DFT results

Q: What does PBEsol give for ordered In0.6Al0.4P0.6As0.4 (R3m) (-3.6% (0001) biaxial strain, out-of-plane dimension fixed)?
A: The hole mass (harmonic mean over directions) is 0.197 m_e, the energy relative to the unstrained cell is 35.59 meV/atom and the mean in-plane stress, positive in tension is -6.970 GPa.

Task: estimate the r2SCAN result for MnPd2Li (Fm-3m).
Answer: density of states within about 0.2 eV of the Fermi level 0.221 states/eV per atom, mean Fermi velocity 9.181 10⁵ m/s, spin polarisation near the Fermi level -4.65 % and largest spin moment on one atom 4.050 μB